Simulation summary

TlAlF₄ (C2/c) by r2SCAN => formation enthalpy -3.3 eV/atom
InRuO₄ (P2/c) by r2SCAN and HSE06 => high-frequency dielectric constant ε∞ 6.63, phonon contribution to the static permittivity 12.4, RI 2.58, Δn 0.263, reflectance in the transparent region below the gap 0.194, electronic polarisability 10.9 Å³ per formula unit
PbTa₂V₂O₁₁ (R3̄m), n-type conduction by r2SCAN with spin–orbit coupling => absolute Seebeck coefficient S(T = 300 K) at doping level N = 1e+18 cm⁻³ -523 uV/K, absolute Seebeck coefficient S(T = 300 K) at doping level N = 1e+19 cm⁻³ -328 uV/K, absolute Seebeck coefficient S(T = 300 K) at doping level N = 1e+20 cm⁻³ -154 uV/K, absolute Seebeck coefficient S(T = 300 K) at doping level N = 1e+21 cm⁻³ -86 uV/K
Na2Fe(SO4)F3 (P21/m) by r2SCAN+U and HSE06 => high-frequency dielectric constant ε∞ 2.40, phonon contribution to the static permittivity 5.75, RI 1.55, Δn 0.080, reflectance in the transparent region below the gap 0.047, electronic polarisability 10.3 Å³ per formula unit
Gd₂Si₂O₇ (P2₁/c), calculated at 600 K by r2SCAN => wavenumber below which vibrational modes carry 50% of the heat current 54 cm-1, wavenumber below which vibrational modes carry 90% of the heat current 248 cm-1
CuGaSnS₄ (I4̄) by r2SCAN (remark: signs depend on the cell's orientation) => second-order nonlinear coefficient d31 25.3 pm/V, second-order nonlinear coefficient d14 -22.2 pm/V
MgPt₅As (P4/mmm) by r2SCAN => ωp (E ∥ a) 4.4 eV, ωp (E ∥ c) 4.3 eV
Ba₂CoTeO₆ (Fm3̄m), calculated at 300 K by r2SCAN+U => cubic anharmonic force as a percentage of the harmonic force at classical thermal displacements 18, four-phonon share of heat-carrying phonon scattering in per cent 10, percentage contribution of tunneling to thermal conductivity 4
EuCuSF (P4/nmm) by r2SCAN => calculated band gap Eg 0.4 eV
Sr₃Al₂Sn₂ (Immm), n-type conduction by HSE06 with spin–orbit coupling => maximum power factor divided by relaxation time at room temperature 0.033 ×10¹⁰ W/(m K² s), maximum power factor divided by relaxation time at 600 K 0.23 ×10¹⁰ W/(m K² s), maximum power factor divided by relaxation time at 900 K 0.64 ×10¹⁰ W/(m K² s)
MgCd₂O₃ (Cc), n-type conduction by HSE06 with spin–orbit coupling => absolute Seebeck coefficient S(T = 300 K) at doping level N = 1e+18 cm⁻³ -324 uV/K, absolute Seebeck coefficient S(T = 300 K) at doping level N = 1e+19 cm⁻³ -144 uV/K, absolute Seebeck coefficient S(T = 300 K) at doping level N = 1e+20 cm⁻³ -39 uV/K
Co₇Ir (Fm3̄m) by r2SCAN => average linear thermal expansion coefficient at room temperature 7.8 10⁻⁶/K, average linear thermal expansion coefficient between 300 and 1000 K 8.0 10⁻⁶/K, full-QHA average linear expansion coefficient α at room temperature 8.0 10⁻⁶/K, electronic component αe of the coefficient of thermal expansion -0.2 10⁻⁶/K, mean Gruneisen coefficient γ(300 K) 1.42, (∂P/∂T)_V at room temperature 4.9 MPa/K
InAlVF6 (P312) by r2SCAN+U and HSE06 => band center of the strongest IR absorption 568 cm-1, absolute infrared intensity of the most intense band 855 km/mol, total infrared absorption intensity 2619 km/mol, highest infrared-active longitudinal optical mode frequency 641 cm-1
Mg₂PdO₄ (Imma), calculated at 300 K by r2SCAN => intragrain lattice thermal conductivity along a for a grain size of 100 nm 14 W/(m K), κL along b in a single 100 nm grain 24 W/(m K), κL along c in a single 100 nm grain 12 W/(m K)
SrPtRuO₆ (P312) by r2SCAN => phonon contribution to the Helmholtz free energy (T = 50 K) 63 meV atom⁻¹, phonon contribution to the Helmholtz free energy (T = 100 K) 61 meV atom⁻¹, phonon contribution to the Helmholtz free energy (T = 200 K) 51 meV atom⁻¹, phonon contribution to the Helmholtz free energy (T = 298 K) 33 meV atom⁻¹, phonon contribution to the Helmholtz free energy (T = 600 K) -59 meV atom⁻¹, phonon contribution to the Helmholtz free energy (T = 1000 K) -237 meV atom⁻¹
Bi12TiO20 (I23), O 1s core level by HSE06 => core-level-to-VBM binding energy difference 526.77 eV